Computed values

When a K-on-Ti substitution in rhombohedral barium titanium oxide is calculated with HSE06 hybrid DFT (remark: this charge state isn't settled), the shortest K–O bond length, q = +1 is 2.36 Å, the off-center distance of the K dopant, charge state +1 is 0.52 Å, the shortest K–O bond length, q = -1 is 2.36 Å, the off-center distance of the K dopant, charge state -1 is 0.44 Å, the shortest K–O bond length, q = -3 is 2.32 Å and the off-center distance of the K dopant, charge state -3 is 0.12 Å.